compound; space group; case; method; me* [m_0]; measured
SrGa2O4; P21/c; -; HSE06 with spin-orbit coupling where it matters, over all directions; 0.39; -
zincblende zinc(II) selenide; -; -; HSE06 with spin-orbit coupling where it matters, over all directions; 0.14; electron mass 0.14 m_e (298 K)
ordered Ga0.5Al0.5N; P3m1; -; HSE06 with spin-orbit coupling where it matters, over all directions; 0.26; -
Ga2Sr3O6; R3; carriers: electrons; HSE06 with spin-orbit coupling where it matters, over all directions; 0.42; -
In5P3S3; Cm; -; HSE06 with spin-orbit coupling where it matters, over all directions; 0.16; -
BaB2S4; Cc; -; HSE06 with spin-orbit coupling where it matters, over all directions; 1.33; -
Ga2GeO5; Pnnm; -; HSE06 with spin-orbit coupling where it matters, over all directions; 0.33; -
BeSnAsP; Cc; -; HSE06 with spin-orbit coupling where it matters, over all directions; 0.34; -
ZnCdGe2P4; I-4; -; HSE06 with spin-orbit coupling where it matters, over all directions; 0.26; -